Simulation summary

r2SCAN+rVV10 shifted to the HSE06 gap predicts that C4H4O4Pb in P21/c has a refractive index at 589 nm (at 31° from c) of 1.81, a refractive index at 589 nm (along b) of 1.82 and a refractive index at 589 nm (at 47° from a) of 1.89. r2SCAN gives Ag3PdZn6 in P21/m a volume of 15.0 Å³ per atom. r2SCAN shifted to the HSE06 gap gives O8P2SrZr in P-1 a refractive index at 589 nm (at 32° from c) of 1.72, a refractive index at 589 nm (at 54° from a) of 1.74 and a refractive index at 589 nm (at 36° from b) of 1.75. r2SCAN gives L12 MnPd3 in Pm-3m a bulk modulus of 162 GPa. r2SCAN predicts that AlCu2InS4 in I-42m has an electrons per atom (filled shells, Cu 3d) of 9.8, a band centre from the valence band top (filled shells, Cu 3d) of -1.67 eV, an electrons per atom (filled shells, In 5s) of 1.0, a band centre from the valence band top (filled shells, In 5s) of -7.25 eV, an electrons per atom (filled shells, In 5p) of 1.5 and an electrons per atom (filled shells, Al 3p) of 1.6. r2SCAN gives ScAuZn11 in C2/m a states at Fermi level with spin-orbit coupling of 0.26 per eV per atom. r2SCAN+rVV10 predicts that Cl12OsTe2 in P-1 has a nearest neighbours (Os–Cl) of 2.31 Å and a nearest neighbours (Te–Cl) of 2.33 Å. r2SCAN gives Ti5Ni4Ru in P4/mmm a wavelength (dip in reflectance) of 630 nm and a reflectance (dip in reflectance) of 37 %. r2SCAN+rVV10 shifted to the HSE06 gap predicts that C16H12FNO3 in P-1 has an onset of direct absorption at 1 per μm of 3.53 eV, a theoretical onset above band gap of 0.11 eV, an onset of direct absorption at 10 per μm of 4.32 eV, a direct absorption at 589 nm of 0.00 per μm and an efficiency of an ideal solar cell 0.5 μm thick by direct absorption of 0.6 %. r2SCAN+U predicts that BiFeO9Se3 in P212121 has a hole mass (along c) of 7.9 m_e, a hole mass (along a) of 8.4 m_e and a hole mass (along b) of 9.6 m_e. r2SCAN gives FeGeHf2 in P21/m a field gradient Vzz (Fe) of 5.31 ×10²¹ V/m², a field gradient's asymmetry (Fe) of 0.00, a field gradient Vzz (Ge) of 7.02 ×10²¹ V/m², a field gradient's asymmetry (Ge) of 0.20, a quadrupole coupling size (Ge) of 33.3 MHz and a highest NQR line (Ge) of 5.53 MHz. r2SCAN predicts that PdSn8Sr2 in P4/mmm has an interband ε2 (0.5 eV) of 141, an interband ε2 (0.75 eV) of 108, an interband ε2 (1 eV) of 84, an interband ε2 (1.25 eV) of 61, an interband ε2 (1.5 eV) of 38 and an interband ε2 (2 eV) of 21.